Computed values

ordered Zr<sub>0.25</sub>Ti<sub>0.75</sub>Se<sub>2</sub> (C222) / GFN1-xTB (tight binding) / minimum optical phonon frequency ω<sub>min</sub> at the Γ point (imaginary modes negative): -62.89 cm⁻¹
ordered Sc<sub>0.25</sub>Al<sub>0.75</sub>N (Pm-3m) / GW (G₀W₀@PBE) / theoretical band gap: 3.55 eV